compound; symmetry; system; theory; remark; result
Al4SbAs3; P-43m; -; GGA-PBEsol; -; "density 3.859 g/cc; average nearest-neighbor distance 2.499 Å; unit-cell edge length a 5.804 Å; average distance from the Al site to its 4 nearest neighbors 2.515 Å"
Al4PtPd; R-3m; at 7.5 gigapascals; GGA-PBEsol; -; mean atomic volume 16.2 Å^3/atom
InScY2N4; I4/mmm; -; WC; -; electron effective mass 0.11 m₀
nickel disilicide (NiSi2); Fm-3m; under biaxial strain of -2% in the (111) plane; GGA-PBE; doubtful; E_strained − E_unstrained 8.726 meV per atom